According to DFT-r2SCAN, a Zn atom (bonded to 4 O; 3.13 Å from the defect) at interstitial H (charge +1; as a hydroxyl; nearest metals Zn at 2.3 Å, Zn at 2.5 Å, In at 2.5 Å, In at 2.7 Å and In at 2.9 Å) in In-Ga-Zn oxide (amorphous, 5:1:6 metal atomic ratio) (remark: such values missed their lab check; a learned potential made the glass) has a quadrupole coupling C_Q of ⁶⁷Zn of -17.3 MHz and a field-gradient asymmetry η of 0.72. According to LAK on r2SCAN geometries, a Zn atom (bonded to 4 O; 3.62 Å from the defect) at an O vacancy (charge +2; the missing O was bonded to 2 In and 1 Zn; nearest metals Zn at 2.0 Å, In at 2.0 Å, In at 2.6 Å, Ga at 3.1 Å and Ga at 3.2 Å) in amorphous InGaZnO4 (cooled at 270 K/ps) (remark: such values missed their lab check; a learned potential made the glass) has a quadrupole coupling C_Q of ⁶⁷Zn of 26.8 MHz. At the DFT-r2SCAN level, a Zn atom (bonded to 4 O and 1 H; to 4 O without the defect; 2.12 Å from the defect) at interstitial H (charge -1; as H on metal; nearest metals Zn at 1.6 Å, Zn at 1.9 Å, Zn at 2.1 Å, Zn at 2.3 Å and Zn at 3.0 Å) in In-Ga-Zn oxide (amorphous, 2:1:3 metal atomic ratio) (remark: such values missed their lab check; a learned potential made the glass; usually not the lowest form at this charge) shows a quadrupole coupling C_Q of ⁶⁷Zn of 32.5 MHz and a field-gradient asymmetry η of 0.55. At the DFT-r2SCAN level, a Zn atom (bonded to 5 O; 3.68 Å from the defect) at interstitial H (charge -1; as H on metal; nearest metals Zn at 1.6 Å, Zn at 1.8 Å, In at 2.2 Å, Zn at 2.6 Å and Zn at 3.4 Å) in amorphous In-Zn oxide (In:Zn = 1:3) (remark: such values missed their lab check; a learned potential made the glass; usually not the lowest form at this charge; includes a lasting rearrangement of the glass) shows a quadrupole coupling C_Q of ⁶⁷Zn of -15.5 MHz and a field-gradient asymmetry η of 0.70.